First-principles data

(101)-oriented CeZnGeO surface (space group P4/nmm); r²SCAN; surface energy 1.08 J/m²